| Compound | Space group | System | Method | Result |
|---|---|---|---|---|
| hexagonal InNi<sub>2</sub>Y | P6<sub>3</sub>/mmc | - | r2SCAN meta-GGA | average DOS within approximately ±0.2 eV of the Fermi level 0.677 states/eV per atom |
| tetragonal As<sub>2</sub>BaCu<sub>2</sub> | P4/nmm | on the lattice of BaCu2Sb2 | r2SCAN meta-GGA | average DOS within approximately ±0.2 eV of the Fermi level 0.415 states/eV per atom |
| tetragonal Ir<sub>4</sub>Mg<sub>3</sub>Zr | P4/mmm | - | BEEF-vdW | average DOS within approximately ±0.2 eV of the Fermi level 0.364 states/eV per atom |
| tetragonal Au<sub>3</sub>CaLu<sub>2</sub> | P4/mmm | - | WC | average DOS within approximately ±0.2 eV of the Fermi level 0.593 states/eV per atom |
| tetragonal Cu<sub>4</sub>Mo | I4/m | on the lattice of MoNi4 | DFT-LDA | average DOS within approximately ±0.2 eV of the Fermi level 0.906 states/eV per atom |
| orthorhombic HfRhSi<sub>2</sub> | Pmn2<sub>1</sub> | - | DFT (PBEsol) | average DOS within approximately ±0.2 eV of the Fermi level 0.381 states/eV per atom; Voigt–Reuss–Hill shear modulus 58.30 GPa; modulus of elasticity (Hill average) 158.2 GPa; Poisson's ratio from the Hill-averaged bulk and shear moduli 0.357; longitudinal sound speed in the polycrystalline material 5.257 km/s; v<sub>t</sub> (polycrystal) 2.479 km/s |
| cubic AlCu | Pm-3m | +1.6% biaxial strain in the (001) plane | DFT (PBEsol) | average DOS within approximately ±0.2 eV of the Fermi level 0.301 states/eV per atom; average electron speed at the Fermi level 9.029 10⁵ m/s; mean in-plane stress (negative in compression) -1.940 GPa |
| monoclinic As<sub>3</sub>B<sub>3</sub>InSb | Pm | - | optB88-vdW | average DOS within approximately ±0.2 eV of the Fermi level 0.043 states/eV per atom |
| Cu6InSn | Fm-3m | - | r2SCAN meta-GGA | average DOS within approximately ±0.2 eV of the Fermi level 0.271 states/eV per atom |
| cubic Ta<sub>2</sub>Zr | Fd-3m | - | SCAN | average DOS within approximately ±0.2 eV of the Fermi level 1.926 states/eV per atom |
| tetragonal CoFe<sub>2</sub> | I4/mmm | at 4 GPa | r2SCAN meta-GGA | average DOS within approximately ±0.2 eV of the Fermi level 0.359 states/eV per atom; average electron speed at the Fermi level 5.924 10⁵ m/s; spin polarisation of the electronic states near the Fermi level -22.16 %; largest atomic spin magnetic moment 2.915 μ_B |
| tetragonal IrRu<sub>2</sub> | I4/mmm | on the lattice of IrPt2 | r2SCAN meta-GGA | average DOS within approximately ±0.2 eV of the Fermi level 1.042 states/eV per atom; average electron speed at the Fermi level 5.412 10⁵ m/s; intraband plasma frequency ω<sub>p</sub> (isotropic average) 8.560 eV; in-plane Drude plasma frequency 8.852 eV; free-carrier plasma energy in the c direction 7.944 eV; directionally averaged resistivity–mean free path product 4.835 10⁻¹⁶ Ω m² |